tetragonal NbRh [P4/mmm, no. 123] by DFT (PBE) → enthalpy of formation -0.43 eV/atom
tetragonal Pb2BiTaO6 [I4/m, no. 87] by DFT (PBE) → CBM effective mass 0.41 m₀